With G0W0 from r²SCAN (with r²SCAN's spin-orbit coupling added), we obtain for LiSbP2Se6 in P-31c a calculated spin-orbit-corrected G0W0 minimum direct gap of 2.17 eV and a calculated difference between the direct and fundamental band gaps (G0W0+SOC) of 0.18 eV. With r²SCAN with independent particles and HSE06's gap, where absorption reaches 1 per μm, we obtain for lithium hexafluorozirconate in P-31m, no. 162 (gap: HSE06, wavelength: 410, thickness: 500) (remark: by direct transitions alone, 0.09 eV above the indirect gap) a photon energy at which the absorption coefficient reaches 1 μm⁻¹ of 9.13 eV. Calculations on ThTl in Fm-3m with r2SCAN meta-GGA yield a total magnetic moment per atom of 0.0 Bohr magnetons per atom. Calculations on Bi12PbO20 in I23, no. 197 with r2SCAN meta-GGA yield a conduction-band density of states effective mass of 5.55 m_0, an electron effective mass in the lightest direction of 5.53 m_0, a largest principal value of the conduction-band effective mass tensor of 5.53 m_0, an interband spacing to the next-higher band at the electron band edge of 1.59 eV, a hole density-of-states effective mass of 2.54 m_0 and a lowest hole effective mass in any crystal direction of 1.31 m_0. With r2SCAN meta-GGA, we obtain for Rb5BrF4 in R-3m, no. 166 an electronic part of the relative permittivity at the r²SCAN level of 2.19. Calculations on vacancy-ordered double perovskite cesium hafnium chloride with r2SCAN meta-GGA yield a total magnetic moment per atom of 0.0 Bohr magnetons per atom. Calculations on Nb2NaTe4 in P3m1, no. 156 with r2SCAN meta-GGA yield a lowest principal plasma energy of 0.78 eV, a fraction of incident solar radiation absorbed by a flat surface of 65 %, a −ε′/ε″ (633 nm) of 0.00, a reflectance (633 nm) of 38 % and a visible light transmittance of a film 10 nm thick of 35 %. With HSE06 hybrid DFT, we obtain for InTl2NaF6 in Fm-3m, no. 225 an electronic contribution to the dielectric constant of 2.64, a wavenumber of the lowest optical phonon at the Γ point of -32 1/cm and a highest phonon frequency at Γ with the non-analytical term correction of 499 1/cm.